First-principles data

* Zr$_2$N (space group No. 141): DFT (r2SCAN) volume 16.4 Å³/atom
* anti-CdCl2-type dicesium oxide: r2SCAN+rVV10 total magnetic moment per atom 0.00 μB per atom
* TeO2 (space group Pna21): r2SCAN+rVV10 pressure coefficient of the mean refractive index 28.68 10⁻³ per GPa, maximum stress-optic coefficient 10.17 per TPa, maximum acousto-optic figure of merit M$_2$ for longitudinal waves 69.9 10⁻¹⁵ s³/kg, Brillouin figure (n⁷p²/ρv)_max 976 10⁻⁹ m² s/kg
* NaSrAs (space group No. 189): at 0 K, r2SCAN+rVV10 largest component of the clamped Pockels tensor 2.26 pm/V, maximum clamped electro-optic figure of merit n³r 44.6 pm/V, clamped (n³r/ε)_max with ε along the field 2.92 pm/V
* KNa$_2$Au$_3$Bi$_2$ (space group No. 166): r2SCAN with spin-orbit coupling E$_{inv}$ (r2SCAN, negative for inverted bands) -0.36 eV
* Zr$_5$NiSb$_3$ (space group No. 193): isotropic Eliashberg theory in r2SCAN r2SCAN-based critical temperature within the isotropic Migdal–Eliashberg formalism 0.8 K
* ScOs$_2$Sb (space group No. 225): r2SCAN+rVV10 total magnetic moment per atom 0.00 μB per atom
* Ca$_3$GeN (space group No. 221): DFT-PBEsol ΔE$_f$ -0.80 eV atom⁻¹
* caesium hexafluorozirconate (space group No. 225): DFT (r2SCAN) highest zone-centre vibrational wavenumber excluding the longitudinal-optical (LO) shift 574 1/cm, position of the strongest IR band 508 1/cm, relative contribution of the strongest band to the total infrared intensity 68 %, I$_{IR}$ of the most intense line 1272 km/mol per formula unit, total integrated infrared absorption intensity per unit volume 9.48 km/mol per Å³
* Li$_2$NiAl (space group No. 216): DFT-PBEsol density 3.29 g/cm3, total DOS at the Fermi energy 0.45 per eV per atom
* Ba2AgS2Br2 (space group I4/mmm): r2SCAN+rVV10 total magnetic moment per atom 0.00 μB per atom
* Ba$_2$Bi$_2$O$_5$ (space group No. 14): DFT (r2SCAN) optical permittivity ε$_{opt}$ 4.76, min. optical phonon freq. (Γ point) 42 1/cm, highest zone-centre phonon wavenumber with the longitudinal-optical (LO) correction 625 1/cm, average polar-mode frequency ⟨ω⟩ 73 1/cm